crystal  system  functional  length of the Ta–I bond that is cleaved in the reaction [Å]  Mayer bond index of the Ta-I bond that the reaction cleaves  length of the H–N bond that is cleaved in the reaction [Å]  Mayer bond index of the H-N bond that the reaction cleaves  r_Ta–N (bond formed during the reaction) [Å]  Ta-N Mayer bond order (bond formed by the reaction)
TS of the protolysis TaI₅(g) + (CH₃)₂NNH₂(g) → Ta(CH₃N(CH₃)NH)I4(g) + HI(g)  reaction step 1 of 2 on the singlet potential energy surface  ωB97X-D3(BJ)  4.00  0.21  1.10  0.68  2.13  1.11